HSE06 defect energies in mass action run on WSe2 (dopant: Nb, doping density: 10^20.6/cm³, growth: 1100 °C at anion share 0.5) (remark: an upper limit) finished: base-10 logarithm of the compensating charge per cubic centimeter = 12
Our DFT code (r2SCAN) run on GaSb (dopant: Be, doping density: 10^17.3/cm³, growth: 500 °C at anion share 0.7) (remark: an upper limit) finished: base-10 logarithm of the compensating charge per cubic centimeter = 12
VASP (PBEsol) run on Si:B (N_B = 10^18.5 cm⁻³, T_growth = 700 °C) (remark: an upper limit) finished: base-10 logarithm of the compensating charge per cubic centimeter = 12
VASP (PBEsol) run on SiGe grown at 450 °C with 5% Ge and Ga doping of 10^17.2 cm⁻³ (remark: an upper limit) finished: base-10 logarithm of the compensating charge per cubic centimeter = 12
VASP (PBEsol with hybrid band edges) run on Nb-doped (10^20.7 cm⁻³) WSe2 alloyed with 20% WS2 and grown at 900 °C with an anion share of 0.8 (remark: an upper limit) finished: base-10 logarithm of the compensating charge per cubic centimeter = 12
Our DFT code (r2SCAN) run on Ge, doped with 10^19.75 cm⁻³ Ga, grown at 900 °C (remark: an upper limit) finished: base-10 logarithm of the compensating charge per cubic centimeter = 12
VASP (PBEsol with hybrid band edges) run on Nb-doped (10^20.7 cm⁻³) WS2 alloyed with 30% MoS2 and grown at 1000 °C with an anion share of 0.9 (remark: an upper limit) finished: base-10 logarithm of the compensating charge per cubic centimeter = 12
VASP (PBEsol with hybrid band edges) run on WS2 (dopant: Ta, doping density: 10^19.5/cm³, growth: 900 °C at anion share 0.75) (remark: an upper limit) finished: base-10 logarithm of the compensating charge per cubic centimeter = 12
Our DFT code (r2SCAN) run on 4H-SiC, doped with 10^17.9 cm⁻³ Al, grown at 1200 °C with anion share 1 (remark: an upper limit) finished: base-10 logarithm of the compensating charge per cubic centimeter = 12
VASP (PBEsol with hybrid band edges) run on Ge:B (N_B = 10^18.5 cm⁻³, T_growth = 700 °C) (remark: an upper limit) finished: base-10 logarithm of the compensating charge per cubic centimeter = 12
VASP (PBEsol with hybrid band edges) run on SnO (dopant: Li, doping density: 10^19.7/cm³, growth: 250 °C at anion share 1) (remark: an upper limit) finished: base-10 logarithm of the compensating charge per cubic centimeter = 12
VASP (PBEsol with hybrid band edges) run on BN (cubic, dopant Be, dopant density 10^18.8/cm³, growth temp. 1700 °C, anion share 1) finished: base-10 logarithm of the compensating charge per cubic centimeter = 14.37, supersaturation expressed as a chemical potential difference = 0.207 eV
VASP (PBEsol with hybrid band edges) run on Cu2O (dopant: Li, doping density: 10^17/cm³, growth: 920 °C at anion share 1) finished: base-10 logarithm of the compensating charge per cubic centimeter = 19.39, supersaturation expressed as a chemical potential difference = -0.930 eV
Our DFT code (r2SCAN) run on MoTe2 (dopant: Nb, doping density: 10^20.46/cm³, growth: 800 °C at anion share 0.4) (remark: an upper limit) finished: base-10 logarithm of the compensating charge per cubic centimeter = 12
Our DFT code (r2SCAN) run on Be-doped (10^19.5 cm⁻³) GaAs alloyed with 50% GaSb and grown at 550 °C with an anion share of 0.3 (remark: an upper limit) finished: base-10 logarithm of the compensating charge per cubic centimeter = 12
VASP (PBEsol with hybrid band edges) run on 850 °C-grown Si with 10^15/cm³ B doping and 10^19.2/cm³ C co-doping (remark: an upper limit) finished: base-10 logarithm of the compensating charge per cubic centimeter = 12
VASP (PBEsol with hybrid band edges) run on SnS with 50% SnSe, doped with 10^17.5 cm⁻³ K, grown at 400 °C with anion share 0.9 (remark: an upper limit) finished: base-10 logarithm of the compensating charge per cubic centimeter = 12
VASP (PBEsol) run on GeO2, doped with 10^15.2 cm⁻³ Ga, grown at 800 °C with anion share 1 and 10^−1 bar of hydrogen, annealed at 750 °C (remark: hydrogen from H2 or its compound with the anion, whichever gives it the lower chemical potential; an upper limit) finished: base-10 logarithm of the compensating charge per cubic centimeter = 12
Our DFT code (r2SCAN) run on SnSe (dopant: Na, doping density: 10^18.64/cm³, growth: 200 °C at anion share 1) (remark: an upper limit) finished: base-10 logarithm of the compensating charge per cubic centimeter = 12
Our DFT code (r2SCAN) run on GaSe (dopant: Cd, doping density: 10^15.3/cm³, growth: 600 °C at anion share 1) (remark: an upper limit) finished: base-10 logarithm of the compensating charge per cubic centimeter = 12
VASP (PBEsol with hybrid band edges) run on diamond (C), doped with 10^17.3 cm⁻³ B, grown at 850 °C (remark: an upper limit) finished: base-10 logarithm of the compensating charge per cubic centimeter = 12
HSE (33% exact exchange) defect energies in mass action run on beryllium-doped GaP with a dopant concentration of 10^17.05 cm⁻³, annealed at 500 °C after growth at 700 °C, an anion share of 0.45 and a hydrogen partial pressure of 10^−2 bar (remark: an upper limit) finished: base-10 logarithm of the compensating charge per cubic centimeter = 12
HSE (33% exact exchange) defect energies in mass action run on GaAs (dopant: Mg, doping density: 10^16.62/cm³, growth: 600 °C at anion share 0.25) (remark: an upper limit) finished: base-10 logarithm of the compensating charge per cubic centimeter = 12
Our DFT code (r2SCAN) run on Si:Ga (N_Ga = 10^20 cm⁻³, T_growth = 700 °C) (remark: an upper limit) finished: base-10 logarithm of the compensating charge per cubic centimeter = 12